Calculated properties

Formula; Symmetry; Case; Theory; Remark; Result
SiH3Cl(a) → SiH2Cl(a) + H(a) on Si-terminated t-MoSi2(112) predosed to a coverage of 16.9 F atoms/nm²; -; cell cross-section 1.24 nm^2; harmonic transition-state theory on optB88-vdW//rev-vdW-DF2; "the same calculation in rev-vdW-DF2 missed its lab check on clean surfaces' barriers; the surface itself rearranges; the layer has a lower arrangement that the search missed; the layer rearranges into a higher form than its reference, and a lower one may exist; may include a further rebuilding of the surface"; "base-10 logarithm of the forward reaction rate constant in s⁻¹ at 200 °C -8.1; base-10 logarithm of the forward reaction rate constant in s⁻¹ at 300 °C -4.8; base-10 logarithm of the forward reaction rate constant in s⁻¹ at 400 °C -2.4"
Fe(C11H16N)2(cr); -; crystallizing as discrete molecules in P21212, with Z = 2 for the primitive cell; rev-vdW-DF2; -; "average length of the Fe–C bonds 2.049 angstrom; closest intermolecular H···H contact 2.17 angstrom; smallest intermolecular C–H separation 2.80 angstrom; closest intermolecular C···C contact 3.50 angstrom"
α-AlF3(01-12) at its sixfold site; -; reaction Al* + 3 F* + 2 Hacnac(g) → Al vacancy + AlF(acnac)2(g) + 2 HF(g) (acnac = 4-iminopent-2-en-2-olate) at a top Al atom (originally bonded to 6 F), 1.92 nm² cell; HSE06-D3(BJ)//r2SCAN+rVV10; r2SCAN+rVV10 missed its lab check on which materials etch; overall energy of reaction per atom etched 4.39 eV
BAs; F-43m; In on B's site at the As core of the 30° Shockley partial, Burgers vector 1/6⟨112⟩, line along ⟨110⟩, glide plane (111), core structure: glide set, with its core atoms paired along the line, one defect per 13.5 Å of line; r2SCAN meta-GGA; this method missed its lab check in Si; "Eb to the dislocation (Eb > 0 attractive), EF − E_VBM = 0.11 eV 1.28 eV; Eb to the dislocation (Eb > 0 attractive), EF − E_VBM = 0.7 eV 1.28 eV"
amorphous In-Zn mixed oxide with a molar In-to-Zn ratio of 1:2; -; O atom (bonded to 1 In and 3 Zn at 1.91 to 2.26 Å), defect-free quenched configuration #5; HSE06 on r2SCAN geometries; "such values missed their lab check; a learned potential made the glass"; ¹⁷O quadrupole coupling constant (C_Q) -1.58 MHz
hydroxylated α-cristobalite SiO2(101) with 4.9 single silanols per nm²; -; "reaction O-Sb(NMe2)2* + H2O → O-Sb(NMe2)(OH)* + HNMe2 (co-reactant's ligand exchange; following O-H* + Sb(NMe2)3 → O-Sb(NMe2)2* + HNMe2; the grafted Sb is bonded to one O of the surface), periodic surface cell, 1.63 nm²"; RPBE//r2SCAN+rVV10; "r2SCAN+rVV10 missed its lab check on barriers; a higher saddle may lie on the way; the saddle covers only a later part of the step"; "activation barrier relative to the adsorbed state 0.68 eV; ETS − E(separated reactants) 0.41 eV"
InGaZnO4 (R3m) with La on 6.25% of the Ga sites (7.7×10²⁰ cm⁻³); -; crystal with Ga and Zn in separate layers, periodic array of neutral dopants, at the undoped r2SCAN lattice, no spin-orbit coupling; r2SCAN meta-GGA; not checked against measurements; rms electron–defect scattering matrix element of the dopant multiplied by supercell volume Ω, for q = 0.60 Å⁻¹ at 1.09 eV from the conduction band edge 45 eV Å³
otherwise clean GaP(001) with the 2×4 mixed-dimer reconstruction; -; "reaction AsH2C(CH3)3(g) + CH3* → AsHC(CH3)3* + CH4(g) (exchange with a surface group; the molecule's H atom bonds to the surface group's C atom, and the rest of the molecule stays on the surface) at a surface Ga atom, H on an adjacent P atom, 2.36 nm² surface cell"; r2SCAN+rVV10; its k-points omit Γ, so the gap may be too wide; lowest unoccupied energy level of the product slab with respect to vacuum, without any gaseous by-product -3.39 eV
hydroxylated anatase TiO2(001), with 4.7 terminal OH per nm²; -; reaction O-H* + TiF4 → O-TiF3* + HF (first ligand exchange), 1.28 nm² cell; r2SCAN+rVV10; the saddle covers only part of the step; "TS distance between the H and F atoms that become bonded 1.67 angstrom; TS distance between the Ti and O atoms that become bonded 1.98 angstrom; TS bond length of the O–H bond that is cleaved 0.99 angstrom; TS bond length of the Ti–F bond that is cleaved 1.88 angstrom; minimum possible magnitude of the imaginary frequency at the saddle point 421 cm-1"
ZB gallium monoarsenide; -; substitutional N on the As site neighboring the As vacancy, charge +1, C1 symmetry, local vibrational mode: the highest of 3, mainly a stretch of Ga-N; HSE06 at r2SCAN's lattice; the cell may be too small; harmonic frequency calculated in the 64-atom host supercell with one k-point 542 cm-1
H-Si(110) surface with each top Si atom singly terminated; -; etch step (*Si)(*SiH)2SiBr + HBr(g) → (*SiH)2SiBr2 + *SiH (HBr breaking the Si-Si back bond), supercell cross-section 1.25 nm²; HSE06-D3(BJ)//r2SCAN+rVV10 with a ωB97M-V cluster correction; not checked against measurements; "reactant adsorption energy (negative if bound) -0.21 eV; ΔE_rxn from isolated reactants to product -0.48 eV"
NbBr5 adsorbed on a silicon-terminated NbSi2(10-12) slab precovered with 9.8 hydrogen atoms per nm²; -; cell cross-section 1.53 nm^2; RPBE//rev-vdW-DF2; "the same calculation in rev-vdW-DF2 missed its lab check on clean surfaces; the surface itself rearranges; the layer rearranges into a higher form than its reference, and a lower one may exist; it may split as it lands; an adsorbed state may be short-lived"; ΔΔE_ads vs. clean surface (positive = weaker binding) 1.50 eV